Computed values

Crystal  Case  Method  Remark  Standard Gibbs energy change at 25 °C [kJ mol⁻¹]
the aqueous conversion of [Hf(C6H4O2)2(H2O)3] (distorted pentagonal bipyramidal, singlet, ligand bound by 4 phenolic O) to [Hf(C6H4O2)(C6H5O2)(OH)(H2O)2] (pentagonal bipyramidal, singlet, ligand bound by 3 phenolic O and 1 phenolic OH, protonated at coordinated phenolic O)  balanced by liquid water; ligand, in any protonation state: catecholate  r2SCAN-D4/SMD//B3LYP-D4 with no outer waters  not checked against measurements  6.5
aqueous conversion of [Ti(C10H14N2O8)(H2O)2]²⁺ (dodecahedral, singlet, ligand bound by 2 amine N and 4 carboxyl O, protonated at carboxyl O ×2) to [Ti(C10H14N2O8)(H2O)]²⁺ (pentagonal bipyramidal, singlet, ligand bound by 2 amine N and 4 carboxyl O, protonated at carboxyl O ×2)  balanced by liquid water; ligand, in any protonation state: ethylenediaminetetraacetate  LC-ωPBE-D3(BJ)/SMD//B3LYP-D4 with no outer waters  not checked against measurements  -14.5
aqueous conversion of [Ti(C5H7O2)2(H2O)2]²⁺ (octahedral, singlet, ligand bound by 4 carbonyl O) to [Ti(C5H7O2)(C5H8O2)(OH)(H2O)]²⁺ (octahedral, singlet, ligand bound by 4 carbonyl O, protonated at C)  balanced by liquid water; ligand, in any protonation state: acetylacetonate  r2SCAN-D4/SMD//B3LYP-D4 with no outer waters  not checked against measurements  8.8
aqueous conversion of [Ce(H2PO4)2(H2O)6]⁺ (square antiprismatic, doublet, ligand bound by 2 phosphoryl O, protonated at phosphoryl O ×4) to [Ce(H2PO4)2(H2O)5]⁺ (pentagonal bipyramidal, doublet, ligand bound by 2 phosphoryl O, protonated at phosphoryl O ×4)  balanced by liquid water; ligand, in any protonation state: phosphate  ωB97M-V/SMD//B3LYP-D4 with no outer waters  not checked against measurements  20.0
the aqueous conversion of [Ba(C3H2O4)(H2O)8] (tricapped trigonal prismatic, singlet, ligand bound by 1 carboxyl O) to [Ba(C3H2O4)(H2O)6] (dodecahedral, singlet, ligand bound by 2 carboxyl O)  balanced by liquid water; ligand, in any protonation state: malonate  PBE0-D3(BJ)/SMD//B3LYP-D4 with no outer waters  not checked against measurements  -15.5
aqueous conversion of [Zn(C5H7NO4)(H2O)3] (trigonal bipyramidal, singlet, ligand bound by 1 amine N and 1 carboxyl O) to [Zn(C5H7NO4)(H2O)2] (trigonal bipyramidal, singlet, ligand bound by 1 amine N and 2 carboxyl O)  balanced by liquid water; ligand, in any protonation state: L-glutamate  PBE0-D3(BJ)/SMD//B3LYP-D4 with no outer waters  not checked against measurements  -11.8
aqueous conversion of [Ce(C6H4O2)2(C6H5O2)(OH)]³⁻ (roughly octahedral, doublet, ligand bound by 5 phenolic O, protonated at phenolic O) to [Ce(C6H4O2)3]³⁻ (octahedral, doublet, ligand bound by 6 phenolic O)  balanced by liquid water; ligand, in any protonation state: catecholate  r2SCAN-D4/SMD//B3LYP-D4 with no outer waters  not checked against measurements; Ce's f orbital was held fixed, which can move it by several kJ/mol  -5.5
aqueous conversion of [CeF4(OH)(H2O)2]⁻ (pentagonal bipyramidal, singlet) to [CeF4(OH)(H2O)]⁻ (octahedral, singlet)  balanced with H2O(l)  ωB97M-V/SMD//B3LYP-D4 with no outer waters  not checked against measurements  -13.0
aqueous conversion of [In(C3H2O4)3]³⁻ (octahedral, singlet, ligand bound by 6 carboxyl O) to [In(C3H2O4)3(H2O)]³⁻ (octahedral, singlet, ligand bound by 5 carboxyl O)  balanced by liquid water; ligand, in any protonation state: malonate  ωB97M-V/SMD//B3LYP-D4 with no outer waters  not checked against measurements  30.9
the aqueous conversion of [La(HO2)2(OH)(H2O)3] (roughly dodecahedral, singlet, ligand bound by 2 O and 2 OH, protonated at coordinated O ×2) to [La(HO2)2(OH)(H2O)4] (dodecahedral, singlet, ligand bound by 2 O and 1 OH, protonated at O and coordinated O)  balanced by liquid water; ligand, in any protonation state: peroxide  PBE0-D3(BJ)/SMD//B3LYP-D4 with no outer waters  not checked against measurements  20.5
aqueous conversion of [Y(C2HO4)(H2O)6]²⁺ (square antiprismatic, singlet, ligand bound by 2 carboxyl O, protonated at carboxyl O) to [Y(C2HO4)(H2O)8]²⁺ (capped square antiprismatic, singlet, ligand bound by 1 carboxyl O, protonated at carboxyl O)  balanced by liquid water; ligand, in any protonation state: oxalate  r2SCAN-D4/SMD//B3LYP-D4 with no outer waters  not checked against measurements  20.7
aqueous conversion of [SnCl2(H2O)] (trigonal pyramidal, singlet) to [SnCl2(H2O)2] (seesaw, singlet)  balanced with H2O(l)  r2SCAN-D4/SMD//B3LYP-D4 with no outer waters  not checked against measurements  1.3
aqueous conversion of [Co(NO3)2(H2O)4]⁺ (octahedral, singlet, ligand bound by 2 O) to [Co(NO3)2(H2O)3]⁺ (octahedral, singlet, ligand bound by 3 O)  balanced by liquid water; ligand, in any protonation state: nitrate  PBE0-D3(BJ)/SMD//B3LYP-D4 with no outer waters  not checked against measurements  10.0
aqueous conversion of [Cu(C5H10NO2S)(H2O)3]⁺ (octahedral, doublet, ligand bound by 1 amine N, 1 carboxyl O and 1 thioether S) to [Cu(C5H10NO2S)(H2O)4]⁺ (octahedral, doublet, ligand bound by 1 amine N and 1 carboxyl O)  balanced by liquid water; ligand, in any protonation state: L-methioninate  ωB97M-V/SMD//B3LYP-D4 with no outer waters  not checked against measurements  20.0
aqueous conversion of [Sr(C6H5O2)(H2O)7]⁺ (square antiprismatic, singlet, ligand bound by 1 phenolic O, protonated at phenolic O) to [Sr(C6H5O2)(H2O)6]⁺ (dodecahedral, singlet, ligand bound by 1 phenolic O and 1 phenolic OH, protonated at coordinated phenolic O)  balanced by liquid water; ligand, in any protonation state: catecholate  LC-ωPBE-D3(BJ)/SMD//B3LYP-D4 with no outer waters  not checked against measurements  -8.0
aqueous conversion of [Co(CH2N5)(OH)(H2O)4]⁺ (octahedral, singlet, ligand bound by 1 ring N) to [Co(CH2N5)(OH)(H2O)3]⁺ (trigonal bipyramidal, quintet, ligand bound by 1 ring N)  balanced by liquid water; ligand, in any protonation state: 5-aminotetrazolate  ωB97M-V/SMD//B3LYP-D4 with 12 explicit outer waters and a learned potential's vibrations  not checked against measurements; unsure by about 10 kJ/mol  22.0
aqueous conversion of [Bi(C10H12N2O8)(H2O)2]⁻ (dodecahedral, singlet, ligand bound by 2 amine N and 4 carboxyl O) to [Bi(C10H12N2O8)(H2O)]⁻ (capped trigonal prismatic, singlet, ligand bound by 2 amine N and 4 carboxyl O)  balanced by liquid water; ligand, in any protonation state: ethylenediaminetetraacetate  ωB97M-V/SMD//B3LYP-D4 with no outer waters  not checked against measurements  -7.2
aqueous conversion of [ZnI2(H2O)2] (tetrahedral, singlet) to [ZnI2(H2O)3] (trigonal bipyramidal, singlet)  balanced with H2O(l)  r2SCAN-D4/SMD//B3LYP-D4 with no outer waters  not checked against measurements  6.6
aqueous conversion of [Co(C10H13N2O8)(H2O)]⁻ (octahedral, quartet, ligand bound by 2 amine N and 3 carboxyl O, protonated at carboxyl O) to [Co(C10H13N2O8)]⁻ (octahedral, quartet, ligand bound by 2 amine N and 4 carboxyl O, protonated at carboxyl O)  balanced by liquid water; ligand, in any protonation state: ethylenediaminetetraacetate  ωB97M-V/SMD//B3LYP-D4 with 12 explicit outer waters and a learned potential's vibrations  not checked against measurements; unsure by about 10 kJ/mol  1.0
aqueous conversion of [Fe(C7H4O3)(H2O)4]⁺ (octahedral, sextet, ligand bound by 1 carboxyl O and 1 phenolic O) to [Fe(C7H5O3)(OH)(H2O)4]⁺ (octahedral, sextet, ligand bound by 1 carboxyl O, protonated at phenolic O)  balanced by liquid water; ligand, in any protonation state: salicylate  ωB97M-V/SMD//B3LYP-D4 with no outer waters  not checked against measurements  14.2
aqueous conversion of [FeBr(H2O)5]⁺ (octahedral, quintet) to [FeBr(H2O)4]⁺ (trigonal bipyramidal, quintet)  balanced with H2O(l)  ωB97M-V/SMD//B3LYP-D4 with no outer waters  not checked against measurements  10.5
aqueous conversion of [Fe(C7H5O2)(H2O)5]²⁺ (octahedral, sextet, ligand bound by 1 carboxyl O) to [Fe(C7H6O2)(OH)(H2O)4]²⁺ (octahedral, sextet, ligand bound by 1 carboxyl O, protonated at carboxyl O)  balanced by liquid water; ligand, in any protonation state: benzoate  ωB97M-V/SMD//B3LYP-D4 with 12 explicit outer waters and a learned potential's vibrations  not checked against measurements; unsure by about 10 kJ/mol  26.0
aqueous conversion of [SiO(C6H5O)(OH)2]⁻ (tetrahedral, singlet, ligand bound by 1 phenolic O) to [Si(C6H5O)(OH)4]⁻ (trigonal bipyramidal, singlet, ligand bound by 1 phenolic O)  balanced by liquid water; ligand, in any protonation state: phenolate  ωB97M-V/SMD//B3LYP-D4 with no outer waters  not checked against measurements  1.5
aqueous conversion of [Fe(NO3)(OH)(H2O)4] (octahedral, quintet, ligand bound by 1 O) to [Fe(NO3)(OH)(H2O)2] (trigonal bipyramidal, quintet, ligand bound by 2 O)  balanced by liquid water; ligand, in any protonation state: nitrate  r2SCAN-D4/SMD//B3LYP-D4 with no outer waters  not checked against measurements  0.0